Computed values

Compound	Space group	Theory	ΔE$_f$ [eV/atom]	measured
As	R-3m, No. 166	r2SCAN	0.0	As (yellow): formation enthalpy 15 kJ/mol (298 K, relative to grey As)
Gd$_4$O$_4$Se$_3$	Amm2, No. 38	r2SCAN	-3.0	-
W$_2$Be$_2$Si	I4/mmm, No. 139	r2SCAN	0.4	-
Ba$_3$InSe$_4$Cl	I4/mcm, No. 140	r2SCAN	-2.0	-